DFT results

* amorphous-phase InGaZnO4, O atom (bonded to 1 In, 2 Ga and 1 Zn; 3.89 Å from the defect) at interstitial H (charge -1; as a hydroxyl; nearest metals Zn at 2.4 Å, Zn at 2.4 Å, Zn at 2.5 Å, In at 2.7 Å and Ga at 2.8 Å): r²SCAN (remark: not checked against measurements; a learned potential made the glass; metals trap two of the electrons, and in HSE06 such forms are almost never as stable as charge +1; includes a lasting rearrangement of the glass; without the cell's charged background, about 0.2 eV higher per unit of positive charge; with the core hole its sign may differ) initial-state ΔBE(O 1s) vs. the O mean in the defect-free film 0.17 eV, ΔE_B(O 1s, initial state) with respect to the same site in the defect-free cell -0.35 eV